interstitial O at the asymmetric 53-degree grain boundary (12 -10 -2 3)/(-4 -6 10 13) in hcp Ru, site ranked 135 of 161 from the most stable by a learned potential, 0.77 solute atoms per nm² | r²SCAN (remark: not checked against measurements; may depend on the cell's size) | energy change on moving the solute from its most stable site in bulk Ru to this site (negative if bound): -0.12 eV